| formula | space group | functional | lowest zone-centre optic mode frequency (negative when imaginary) [cm⁻¹] |
|---|---|---|---|
| tetragonal YRu2Si2 | No. 139 | r2SCAN | 140.0 |